An O atom (bonded to 1 In, 1 Ga and 1 Zn; 3.27 Å from the defect) at interstitial H (charge +1; as a hydroxyl; nearest metals Ga at 2.4 Å, Zn at 2.7 Å, Zn at 2.9 Å, Zn at 2.9 Å and Ga at 3.1 Å) in amorphous InGaZnO4 of low density (5.24 g/cm³) was studied in r2SCAN (remark: not checked against measurements; a learned potential made the glass; without the cell's charged background, about 0.2 eV higher per unit of positive charge; with the core hole its sign may differ), where its initial-state O 1s binding energy relative to the average for oxygen in the defect-free film equals -0.25 eV and its initial-state oxygen 1s core-electron binding energy minus that of the same atom without the defect equals 0.07 eV.